According to r²SCAN ΔSCF, an O atom (neighbours Ga at 1.81 Å (which has 4 O), Ga at 1.86 Å (4 O); 3.0 Å from the defect) at interstitial H (charge -1; as H on metal; nearest metals In at 1.8 Å, Zn at 1.9 Å, Ga at 2.3 Å, In at 2.6 Å and In at 3.5 Å) in amorphous In-Ga-Zn oxide (In:Ga:Zn = 2:3:1) (remark: not checked against measurements; a learned potential made the glass; usually not the lowest form at this charge; includes a lasting rearrangement of the glass; without the cell's charged background, about 0.2 eV higher per unit of positive charge) has a ΔBE(O 1s) relative to the O mean in the defect-free film of -0.31 eV.

According to r²SCAN ΔSCF on HSE06 geometries, an O atom (bonded to 2 Si at 1.60 to 1.61 Å with an angle of 153°; 3.2 Å from the defect's centre; 2.8 Å into the amorphous Si4O5N2 from the interface) at a Si dangling bond (backed by three Si, a model of the Pb1 centre) with added F (charge 0; 0.4 Å into the Si from the interface) in a stack of Si(001) with an overlayer of Si4O5N2 (remark: atoms' shifts narrowly missed their lab check; one small model of the interface) has an O 1s CLS vs. mean BE inside defect-free a-Si4O5N2 of -0.40 eV.